DFT results

[rev-vdW-DF2//r²SCAN+rVV10] monolayer MoS2 with 8.6 H per nm² adsorbed, reaction H(g) → H(surface), 1.40 nm² surface cell (remark: not checked against measurements; a rebuilt layer, which a real surface needn't reach; its electronic state is in doubt): mean reaction energy (from zero up to this coverage) = -1.55 eV
[HSE06 ΔSCF on r²SCAN+rVV10 geometries] (101) face of alpha-cristobalite SiO2 with 2.4 O-bound trimethylsilyl groups and 2.4 OH groups per square nanometre, C atom (in a molecule with no bond to the surface; bonded to H and 2 C; one of 5 alike) of intact adsorbed SiPh(OMe)3, surface coverage 0.61 nm⁻² (remark: its lab check passed, but had no case like this; one of several forms of this termination): core-level C 1s binding energy (from the vacuum level of the adsorbate-free surface, calibrated to one measured line) = 290.04 eV
[r2SCAN] excess chlorine atom in a-W2C, in one cell, at the highest saddle of the easiest endless path, with nearby atoms W 2.28, W 2.35, W 2.35, W 2.40, C 2.41, C 2.48, W 2.88 Å away, without zero-point energy (remark: not checked against measurements; a site's energy may be too low, if the glass itself settled; a most stable site has a host atom moved to another place, and a lower one may have been missed; for H in metallic glasses such barriers are mostly above the measured ones; a learned potential made the glass): activation energy of diffusion = 3.82 eV
[RPBE//r²SCAN+rVV10] FeF3(01-12) surface at its five-coordinated site, reaction FeCl* + F* + SiCl4(g) → FeCl2* + SiFCl3(g) at a top Fe atom (originally bonded to 5 F), 1.33 nm² surface cell (remark: not checked against measurements; a state may be metastable): reaction energy of the ligand's uptake = 0.14 eV
[r2SCAN] cubic carbon [Fd-3m], complex formed by a boron substitutional and hydrogen in an interstitial position, spin-polarized, total moment 0 μB at charge state 0 and 1 μB at charge state -1 (remark: the pair isn't bound at some charges): mass-weighted displacement ΔQ between the charge states (0/-1) = 2.47 amu^½ Å, largest displacement of an atom between the charge states (0/-1) = 1.19 Å
[r²SCAN on HSE06 geometries] gallium monoarsenide, complex formed by a gallium-on-arsenic antisite and an arsenic-site vacancy, charge 0, spin 1/2, about C1 symmetry, nucleus: As with 4 Ga at 2.40 to 2.51 Å, 3.8 Å from the atom with the most spin (remark: the isotropic part lacks core polarization; in a test radical the isotropic part was over 25% off the all-electron value): isotropic ⁷⁵As hyperfine coupling a = 85.1 MHz, axial ⁷⁵As hyperfine coupling b (A∥ = a + 2b) = 19.7 MHz
[HSE06 ΔSCF] SiO2 on silicon(001) strained 1.5% in biaxial tension, Si atom (bonded to 1 H at 1.68 Å and 4 Si at 2.35 to 2.51 Å; bonded to the added H; 7.8 Å into the Si from the other interface) at interstitial H (charge -1; 8.8 Å into the Si from the interface) in a stack (remark: atoms' shifts narrowly missed their lab check; one small model of the interface; the frozen core made Si's shifts 12% too large in test molecules): core-level Si 2p binding-energy shift (relative to the same atom without the defect) = -0.46 eV
[HSE06 on r²SCAN geometries] amorphous In-Ga-Zn-O (In:Ga:Zn = 1:2:1), Ga atom (bonded to 4 O at 1.82 to 1.88 Å) (the higher in coupling of 2 such), sample 8, generated by quenching, no defect introduced (remark: such values missed their lab check; a learned potential made the glass): quadrupole coupling C_Q of ⁷¹Ga = 21.5 MHz
[HSE06 (relaxed in HSE06)] O-site F in amorphous In-Zn mixed oxide ([In]:[Zn] = 1:3), O site originally coordinated by three Zn at 1.97, 1.99 and 2.06 Å and one In at 2.22 Å (remark: a learned potential made the glass; not checked against measurements; one site in one model): Fermi level, counted upwards from the conduction band minimum, at which the ion takes two electrons and parts into a neutral O vacancy and a distant ion (charge +1) = 0.97 eV
[HSE06] Si on C's site near the interface of nitrided SiO2 on the polar faces of 4H-SiC, 0.7 Å into the 4H-SiC from interface 1, the Si face, (0001), of 4H-SiC against nitrided SiO2, at a site bonded to 4 Si, Fermi level at the VBM of 4H-SiC, against Si and graphite (remark: one site in one model; includes a wider rearrangement of the stack; not checked against measurements): formation energy (charge +2) = 1.74 eV, formation energy (charge +1) = 1.76 eV, formation energy (charge 0) = 3.11 eV
[LAK + Landauer transport] S substituting for Cu at the Σ5 (310)[001] symmetric tilt grain boundary in θ-CuAl2, solute concentration per unit boundary area: 1.1 nm⁻² (remark: the same calculation in r2SCAN missed its lab check on pure metals' clean boundaries; may include another fault beside the boundary; may not be converged): specific resistance added to the clean boundary's = 0.18 fΩ m², specific resistance = 0.704 fΩ m², mean electron reflection probability = 39.0 %, Landauer conductance per area = 0.5544 ×10¹⁵ S/m²
[transition-state theory on r²SCAN+rVV10 with rev-vdW-DF2's prefactor] lone palladium adatom on otherwise adsorbate-free β-Mo2N(001) (remark: this method missed its lab check on barriers; the slab's magnetism may be an artefact): rate per path of hopping in the easiest direction (25 °C) = 2e-10 s⁻¹, rate per path of hopping in the easiest direction (100 °C) = 5.7e-06 s⁻¹, rate per path of hopping in the easiest direction (250 °C) = 0.68 s⁻¹, rate per path of hopping in the easiest direction (400 °C) = 450 s⁻¹
[harmonic transition-state theory on RPBE//rev-vdW-DF2] the reaction CH3CH2I* → CH2CH2I* + H* on Rh(111) precovered with 1.9 acac per nm², 1.57 nm² cell, acac: acetylacetonate (remark: an adsorbed state may be short-lived): log10 of the backward rate constant in s⁻¹ (300 °C, per site at unit coverages) = 7.3
[ωB97M-V/C-PCM//B3LYP-D4] aqueous reaction between the NH2O⁻ anion and Si(SiH3)F2-H (a cluster analogue of silicon) that breaks the Si–H bond, 3 additional explicit water molecules, 1 M etchant, associative mechanism (remark: this method missed its lab check): Gibbs energy barrier at 25 °C (largest rise from the reactants or any minimum reached first, even off the path) = 61.2 kJ/mol, log10 of the Eyring rate per bond in s⁻¹ (25 °C, 1 mol/L of etchant) = 2.1
[HSE06] Zr adsorbed on free-standing single-layer 2H-MoTe2 (remark: the same atoms are lower as another defect; may be a broken-symmetry spin state; such sites, shapes and spins missed their lab check): net spin moment (charge 0) = 2 μB
[HSE06 on r²SCAN geometries] amorphous In-Ga-Zn-O (In:Ga:Zn = 3:2:1), Ga atom (bonded to 4 O; 3.04 Å from the defect) at an O vacancy (charge +2; the missing O was bonded to 1 In, 2 Ga and 1 Zn; nearest metals In at 2.3 Å, Ga at 2.3 Å, Ga at 2.4 Å, Zn at 2.9 Å and Ga at 3.0 Å) (remark: such values missed their lab check; a learned potential made the glass): quadrupole coupling C_Q of ⁷¹Ga = 9.4 MHz
[r²SCAN+rVV10//rev-vdW-DF2] TiSi2(111) surface reaction SiH3N(CH3)2* → SiH2N(CH3)2* + H* (C54 structure, Si-terminated slab, 5.9 at./nm² of preadsorbed I), surface cell area 1.36 nm² (remark: the same calculation in rev-vdW-DF2 missed its lab check on clean surfaces' barriers; an adsorbed state may be short-lived; the layer has a lower arrangement that the search missed; the saddle has no imaginary mode on a rigid slab; the surface itself rearranges): activation barrier from the adsorbed reactant = 0.77 eV
[r2SCAN] tetragonal titanium(IV) oxide [P4_2/mnm], rutile structure, uniaxial tensile stress along [110] (remark: past the first instability in r2SCAN): transverse strain (along [001], at 13.8% tensile strain) = -2.8 %, transverse strain (along [001], at 15% tensile strain) = -2.9 %, transverse strain (along [001], at 17.5% tensile strain) = -3.1 %, transverse strain (along [001], at 20% tensile strain) = -3.2 %
[DD-RSH-CAM] triclinic Ge4SSe3 [P-1], cadmium replacing germanium, ordered alloy, host site 2i (neighbors: 1 × S, 2 × Se, ⟨d⟩ = 2.53 Å) (remark: a charge may not be stable; a further charge may be stable): highest stable charge = 0.00 e, lowest stable charge = -2 e
[HSE06-D3(BJ)//r²SCAN+rVV10 with a ωB97M-V cluster correction] Ge(100)-(2×1), with one H on each dimer atom, etch step (*Ge)2Ge(OH)2 + HF(g) → (*Ge)GeF(OH)2 + *GeH (HF breaking the Ge-Ge back bond; once the site has reacted with 1 H2O), 1.28 nm² cell (remark: not checked against measurements): adsorption energy before reaction (negative if bound) = -0.53 eV, reaction energy (from the separated reactants to the product) = -0.19 eV
[r2SCAN] magnesium monoxide, complex formed by sodium replacing magnesium and hydrogen in an interstitial position, charge 0, Cs symmetry, atom: the defect's Na, with 1 H and 6 O as neighbours: on-site force constant (stiffest axis, with all other atoms held) = 14.2 eV/Å², on-site force constant (middle axis, with all other atoms held) = 9.49 eV/Å², on-site force constant (softest axis, with all other atoms held) = 9.24 eV/Å²
[r2SCAN] silver interstitial close to the amorphous Al2O3/amorphous InGaZn4O7 interface, 0.1 Å into amorphous InGaZn4O7 from interface 1, bonded to 4 O at charge +3 and to 4 O + 1 Zn at charge +1 (remark: one site in one model; shallow levels aren't counted; includes a wider rearrangement of the stack; the defect moves or rebonds away from this site; its depth differs with its charge): stable charge with the Fermi level at the VBM of amorphous InGaZn4O7 = 2 e, stable charge with the Fermi level at the CBM of amorphous InGaZn4O7 = 1 e
[optB86b-vdW on r²SCAN geometries] hexagonal zirconium boride [P6/mmm], vacancy-mediated hafnium diffusion, substitutional on the Zr site, paired with a Zr vacancy, chemical potentials limited by the elemental phases or spontaneous vacancy formation, competing compounds neglected (remark: the same calculation in r2SCAN missed its lab check; may not be converged with the cell's size; diffusion in real samples may be far faster): activation energy of diffusion with equilibrium vacancies (Zr-rich) = 11.51 eV, activation energy of diffusion with equilibrium vacancies (B-rich) = 8.35 eV
[HSE06] monoclinic hafnium(IV) oxide [P2_1/c], complex formed by lanthanum replacing hafnium and sulfur replacing oxygen, charge 0, spin 1/2, on the O site with 3 Hf at a mean 2.08 Å, about C1 symmetry, nucleus: S with 2 O at 2.32 to 2.55 Å, 3 Hf at 2.45 to 2.74 Å and 1 La at 2.94 Å, part of the defect and with the most spin (remark: this charge is never the stable one; the isotropic part lacks core polarization): isotropic ³³S hyperfine coupling a = 35.0 MHz, axial ³³S hyperfine coupling b (A∥ = a + 2b) = 58.3 MHz